Calculated properties

cubic CsSnBr3 in Pm-3m / PBE+D3(BJ) / theoretical smallest valence-to-conduction band gap at the same k-point: 0.473 eV
ordered Hf0.75Zr0.25S2 in C2/m, +3% biaxial strain in the (100) plane, other dimensions held / PET-OMat-S+D3(BJ) (machine-learned potential) / ΔE vs. the undeformed cell: 19.69 meV/atom / average in-plane stress (σxx + σyy)/2 (tensile > 0): 4.621 GPa